DFT results

r2SCAN predicts that Rh2Ir [P-3m1] has a mean Bader basin volume V_Bader of Rh of 13.5 Å^3 and a mean Bader basin volume V_Bader of Ir of 14.6 Å^3. r2SCAN+rVV10 gives SrCa2CdBr8 [P2/m] a hole effective mass at 11° from [101] of 2.5 m₀, a hole effective mass at 14° from [101̄] of 7.1 m₀ and a m*h,b of 10 m₀.